Computed values

B3CoMn in Cmcm, no. 63 (element: B) was studied in r2SCAN, where its mean screening shift of the B 1s core level equals -0.15 eV.